First-principles data

* borophosphosilicate glass with three B and two P to 14 Si (modelled as Si28B6P4O75), reaction P-O + H2 → P-H + H-O of one molecule with one P-O bond, at one 1.57 Å bond picked for a low product, with the attacked P bonded to 4 O, and the leaving O to 1 P and 1 Si at an angle of 163° to the bond, in the product: r²SCAN+rVV10 (remark: the glass is a bond-switching model) Bader charge of the attacked P 3.49 e, Bader charge of the leaving O -1.50 e, Bader charge of the molecule's attacking H -0.48 e, Bader charge of the transferred H 0.69 e